Calculated properties

We ran r2SCAN meta-GGA on a Zn atom (neighbours O at 1.90, 1.91 and 2.03 Å; H at 1.80 Å; nearest metal Ga at 3.07 Å; 1.8 Å from the defect) at an O vacancy holding one H (charge +1; as H on metal; the missing O was bonded to 1 In, 1 Ga and 1 Zn; nearest metals Zn at 1.9 Å, Ga at 2.0 Å, In at 2.2 Å, Ga at 2.6 Å and Ga at 2.9 Å) in amorphous-phase InGaZnO4 (remark: such values missed their lab check; a learned potential made the glass) and found that its C_Q (e²qQ/h) of ⁶⁷Zn is 19.5 MHz and its EFG asymmetry parameter η is 0.82.